Compound & Space group & Functional & Formation energy [eV per atom] \\
\hline
Ti10Ga3Sb3 & P-62m & r²SCAN & -0.54 \\
monoclinic bismuth iron oxide BiFeO & C2/m & r²SCAN & -0.72 \\